Calculated properties

formula & symmetry & system & functional & HSE06 depth of the valence band maximum below the vacuum level [eV] & depth of the HSE06 conduction band edge below the vacuum level at the most stable surface [eV] \\
\hline
sulvanite-type Cu3VTe4 & P-43m & (100) surface & HSE06, as a correction to r²SCAN+rVV10 & 4.61 & 3.51 \\